r2SCAN+rVV10 run on bare Rh(111), Zn atom (in C2H5Zn; bonded to C, and to 3 Rh of the surface) of reacted ZnEt2 (split into C2H5Zn (on Rh) and C2H5 (on Rh)), coverage 1.01 per nm² (remark: other products may be lower) finished: bond length Zn-C = 1.96 Å, shortest bond length Zn-Rh (to the surface) = 2.56 Å, longest bond length Zn-Rh (to the surface) = 2.59 Å, height above the adsorbate-free surface's top heavy atom = 2.1 Å
r2SCAN+rVV10 run on Ru(0001), with a quarter layer of O in hcp hollows (2×2), Zn atom (in C2H5Zn; bonded to C, and to 3 Ru of the surface) of the adsorbed product of the step ZnEt2 → ZnEt* + Et*, coverage 0.99 per nm² (remark: the product may have lower forms) finished: bond length Zn-C = 1.95 Å, shortest bond length Zn-Ru (to the surface) = 2.59 Å, longest bond length Zn-Ru (to the surface) = 2.69 Å, height above the adsorbate-free surface's top heavy atom = 1.0 Å
r2SCAN+rVV10 run on clean (111) surface of copper, Zn atom (in C2H5Zn; bonded to C, and to 3 Cu of the surface) of reacted ZnEt2 (split into C2H5Zn (on Cu) and C2H5 (on Cu)), coverage = 0.67/nm2 (remark: other products may be lower) finished: bond length Zn-C = 1.96 Å, shortest bond length Zn-Cu (to the surface) = 2.46 Å, longest bond length Zn-Cu (to the surface) = 2.48 Å, height above the adsorbate-free surface's top heavy atom = 2.0 Å
r2SCAN+rVV10 run on clean (110) surface of molybdenum, Zn atom (in C2H5Zn; bonded to C, and to 3 Mo of the surface) of the adsorbed product of the step ZnEt2 → ZnEt* + Et*, coverage = 0.89/nm2 (remark: the product may have lower forms) finished: bond length Zn-C = 1.97 Å, shortest bond length Zn-Mo (to the surface) = 2.72 Å, longest bond length Zn-Mo (to the surface) = 2.81 Å, height above the adsorbate-free surface's top heavy atom = 2.2 Å
r2SCAN+rVV10 run on Ir(111) with a quarter monolayer of O adsorbed at fcc hollows in a (2×2) pattern, Zn atom (in CH3Zn; bonded to C, and to 3 Ir of the surface) of reacted ZnMe2 (split into CH3Zn (on Ir) and CH3 (on Ir)), coverage = 0.98/nm2 (remark: other products may be lower) finished: bond length Zn-C = 1.93 Å, shortest bond length Zn-Ir (to the surface) = 2.59 Å, longest bond length Zn-Ir (to the surface) = 2.65 Å, height above the adsorbate-free surface's top heavy atom = 1.0 Å
r2SCAN+rVV10 run on Si0.5Ge0.5(100)-(2×1) with the dangling bond of every dimer atom saturated by one H, Zn atom (in C2H5Zn; bonded to C, and to Ge of the surface) of reacted ZnEt2 (split into C2H5Zn (on Ge) and C2H5 (on Si)), coverage = 0.82/nm2 (remark: one random arrangement of the alloy; other products may be lower) finished: bond length Zn-C = 1.94 Å, bond length Zn-Ge (to the surface) = 2.36 Å, height above the adsorbate-free surface's top heavy atom = 2.4 Å
r2SCAN+rVV10 run on clean surface of InGaZnO4 in the amorphous phase, Zn atom (in C2H5Zn; bonded to C, and to 2 O of the surface) of reacted ZnEt2 (split into C2H5Zn (on O) and C2H5 (on In)), coverage = 0.86/nm2 (remark: one small patch, and a learned potential made the glass; other products may be lower) finished: bond length Zn-C = 1.94 Å, bond length Zn-O (to the surface) = 2.00 Å, height above the adsorbate-free surface's top heavy atom = -0.5 Å
r2SCAN+rVV10 run on clean (100) surface of MgO, Zn atom (bonded to 2 C, and to O of the surface) of intact adsorbed ZnEt2, coverage = 0.71/nm2 finished: bond length Zn-C = 1.98 Å, bond length Zn-O (to the surface) = 2.12 Å, height above the adsorbate-free surface's top heavy atom = 2.2 Å